Compound & System & Method & Remark & Photon energy at which the O K-edge absorption cross section first reaches 0.25 Mb [eV] & O K-edge absorption centroid position in the 528–548 eV window [eV] & Position of the 1st of 2 absorption peaks at the O K edge [eV] & O K-edge photoabsorption peak location (no. 2 of 2) [eV] \\
\hline
a-InGaZnO$_{4}$ (low density, 5.53 g/cc) & O atom (neighbours Ga at 1.82 Å (which has 4 O), Ga at 1.86 Å (5 O), Zn at 2.07 Å (5 O)), defect-free, quenched sample 2, 1 eV broadening, energy scale calibrated to ZnO's measured peak & r2SCAN with a full core hole & such values missed their lab check; a learned potential made the glass & 532.37 & 538.85 & 535.2 & 542.6 \\